Computed values

compound & symmetry & method & result \\
\hline
LaPtGeO & P4/nmm & r²SCAN & interband ε2 (0.5 eV) 7.0; interband ε2 (0.75 eV) 9.1; interband ε2 (1 eV) 11; interband ε2 (1.25 eV) 3.3; interband ε2 (1.5 eV) 2.2; interband ε2 (2 eV) 4.8 \\
CaRu2GaC & Cmcm & r²SCAN & interband ε2 (3 eV) 13; interband ε2 (5 eV) 6.2 \\
MgPd5Pt2 & Pbam & r²SCAN & interband ε2 (3 eV) 10; interband ε2 (5 eV) 4.7 \\
Ti2NiB2 (titanium nickel boride) & P4/mbm & r²SCAN & interband ε2 (0.5 eV) 25; interband ε2 (0.75 eV) 33; interband ε2 (1 eV) 38; interband ε2 (1.25 eV) 28; interband ε2 (1.5 eV) 19; interband ε2 (2 eV) 21 \\
Y6MgRu5 intermetallic & Immm & r²SCAN & interband ε2 (3 eV) 12; interband ε2 (5 eV) 8.8 \\
TaCrPt2 intermetallic & P4/mmm & r²SCAN & interband ε2 (3 eV) 23; interband ε2 (5 eV) 11 \\
Zr4MnIr3 & I4/mmm & r²SCAN & interband ε2 (0.5 eV) 99; interband ε2 (0.75 eV) 65; interband ε2 (1 eV) 42; interband ε2 (1.25 eV) 29; interband ε2 (1.5 eV) 26; interband ε2 (2 eV) 19 \\
Zr2TaIr3 intermetallic & Immm & r²SCAN & interband ε2 (3 eV) 22; interband ε2 (5 eV) 15 \\
SrCa2Pd6Pt3 intermetallic & R-3m & r²SCAN & interband ε2 (0.5 eV) 62; interband ε2 (0.75 eV) 55; interband ε2 (1 eV) 50; interband ε2 (1.25 eV) 36; interband ε2 (1.5 eV) 25; interband ε2 (2 eV) 20 \\
Ba2Au5Ga2 intermetallic & P4/mmm & r²SCAN & interband ε2 (0.5 eV) 45; interband ε2 (0.75 eV) 36; interband ε2 (1 eV) 22; interband ε2 (1.25 eV) 14; interband ε2 (1.5 eV) 10; interband ε2 (2 eV) 11 \\
Y2Cu4SnGe3 (yttrium copper tin germanide) & P-4m2 & r²SCAN & interband ε2 (0.5 eV) 37; interband ε2 (0.75 eV) 28; interband ε2 (1 eV) 19; interband ε2 (1.25 eV) 21; interband ε2 (1.5 eV) 19; interband ε2 (2 eV) 21 \\
Sn6Se5S & C2/m & r2SCAN+rVV10 & interband ε2 (0.5 eV) 20; interband ε2 (0.75 eV) 17; interband ε2 (1 eV) 20; interband ε2 (1.25 eV) 24; interband ε2 (1.5 eV) 28; interband ε2 (2 eV) 39 \\
Y2Pd2Cu intermetallic & Immm & r²SCAN & interband ε2 (0.5 eV) 68; interband ε2 (0.75 eV) 63; interband ε2 (1 eV) 34; interband ε2 (1.25 eV) 20; interband ε2 (1.5 eV) 17; interband ε2 (2 eV) 14 \\
TiAu2Zn intermetallic & Fm-3m & r²SCAN & interband ε2 (3 eV) 15; interband ε2 (5 eV) 13 \\
Sc5CS4 & I4/mmm & r²SCAN & interband ε2 (0.5 eV) 20; interband ε2 (0.75 eV) 4.0; interband ε2 (1 eV) 2.1; interband ε2 (1.25 eV) 1.4; interband ε2 (1.5 eV) 1.8; interband ε2 (2 eV) 5.1 \\
Ni2CuAuN (nickel copper gold nitride) & P4/mmm & r²SCAN & interband ε2 (3 eV) 11; interband ε2 (5 eV) 8.7 \\